First-principles data

Crystal; Space group; Case; Functional; Remark; Result
a free-standing (100) film of 5 cation layers cut from polar orthorhombic (Pmn21) HfO2; -; indexed on a 3.4 × 5.1 × 3.8 Å cell, bare; PBEsol on r2SCAN+rVV10 geometries; not checked against measurements; "surface formation energy (mean of both faces) 1.9 J/m2; E − E(bulk monoclinic P21/c) 1040.6 meV per cation; parent-crystal ΔE vs. bulk monoclinic (P21/c) 115.1 meV per cation; absolute electrostatic potential energy difference between the vacuum regions on either side of the slab 0.00 eV"
unsupported (100) nanosheet comprising 6 cationic layers of orthorhombic Pca21-Hf0.5Zr0.5O2; -; [001] polar axis, layer-by-layer Hf/Zr ordering, adsorbate-free (2×1) cell; LDA on r2SCAN+rVV10 geometries; not checked against measurements; "surface formation energy (mean of both faces) 1.8 J/m2; E − E(bulk monoclinic P21/c) 514.0 meV per cation; parent-crystal ΔE vs. bulk monoclinic (P21/c) 43.3 meV per cation; vacuum level difference between the polar faces (positive minus negative) -0.65 eV"
nickel monoaluminide (210); Pm-3m; unreconstructed stepped surface with (110) terraces, edge termination favoured by PBEsol at midpoint chemical potentials, minimum coordination number 8 (on Al), Al-enriched by 0.5 atoms per period vs. bulk and terraces; r2SCAN+rVV10 on rescaled PBEsol geometries; not checked against measurements; surface formation energy (chemical potentials midway between the pure elements' limits) 2.2 J/m2
unsupported 6-cation-layer ZrO2 (110) slab cleaved from the tetragonal P42/nmc phase; -; top and bottom surfaces each with 1 NH3 added per 26 Å², Miller indices of the 3.6 × 3.6 × 5.2 Å cell; LDA on r2SCAN+rVV10 geometries; "not checked against measurements; it may have no barrier to the lower form; only metastable"; "surface formation energy (mean of both faces, relative to the crystal and free NH3 at 0 K) 1.1 J/m2; E_rel w.r.t. monoclinic P21/c bulk and NH3(g) at 0 K 366.2 meV per cation; E_ads per NH3 on the clean slab (negative if exothermic) -1.685 eV"
ruthenium metal (30-31); P63/mmc; vicinal, unreconstructed, terrace plane: (10-10), terrace termination: short d12, edge termination: 2nd lowest PBEsol energy, min. CN: 6 (Ru); LDA on rescaled PBEsol geometries; not checked against measurements; surface formation energy 3.9 J/m2
unsupported (-201) thin film of β-phase (C2/m) Ga2O3 with a thickness of 6 cation layers; -; 12.2 × 3.0 × 5.8 Å cell setting, 2×1 lateral supercell, uptake of 2 HF per 45 Å² of each surface; PBEsol on r2SCAN+rVV10 geometries; not checked against measurements; "surface formation energy (mean of both faces, relative to the crystal and free HF at 0 K) -0.2 J/m2; energy relative to the bulk β (C2/m) phase and free HF at 0 K -39.5 meV per cation; E_ads per HF on the clean slab (negative if exothermic) -1.517 eV"